SrAg2GeSi (space group I4mm), (100) facet, film thickness 6.6 Å by HISS -> workfunction 3.90 eV
Cs2GeI4 (space group I4/mmm), (100) surface, 5.8 Å film by r²SCAN -> surface energy σ 0.11 J m-2